Computed values

According to GFN1-xTB (tight binding), GeSi$_3$ (space group R3m, No. 160) has a lowest optical phonon at the zone centre (negative if imaginary) of 79.58 cm⁻¹.
According to DFT-LDA, rutile tungsten dioxide (space group P4$_2$/mnm, No. 136) has a lowest optical phonon at the zone centre (negative if imaginary) of 128.7 cm⁻¹.
At the MACE-MPA-0 (machine-learned potential) level, Cl$_6$K$_2$PbSn (space group P4/mmm, No. 123) shows a lowest optical phonon at the zone centre (negative if imaginary) of -46.31 cm⁻¹.
At the MACE-MPA-0 (machine-learned potential) level, AgI$_3$Na$_2$ (space group P-3m1, No. 164) shows a lowest optical phonon at the zone centre (negative if imaginary) of 31.17 cm⁻¹.